DFT results

Crystal	Symmetry	System	Functional	Remark	E_surf [J m⁻²]
Cd2ZnTe3	I-4m2	(100) face, d_slab = 4.5 Å	PET-OMat-S (machine-learned potential)	-	0.16
EuCd2As2	P-3m1	(0001) face, d_slab = 7.1 Å	MACE-MPA-0 (machine-learned potential)	-	0.47
NbNO	I41md	(110) surface, 5.6 Å film	MACE-MPA-0 (machine-learned potential)	-	1.09
ZrTiSi4	Amm2	(010) surface, 5.4 Å film	PET-OMAD-S (machine-learned potential)	-	2.08
Cs2ZrI6	Fm-3m	(111) face, d_slab = 6.7 Å	DFT-PBE	doubtful: it includes the strain energy of another functional's geometry	0.03
S-MgCuAl2	-	(001) face, d_slab = 10.6 Å	DFT-PBEsol	-	1.58
Si2CGe	R3m	(11-20) face, d_slab = 5.3 Å	MACE-MPA-0 (machine-learned potential)	-	1.10
CoAg	P-6m2	(11-20) face, d_slab = 8.0 Å	DFT-PBE	doubtful: it includes the strain energy of another functional's geometry	1.16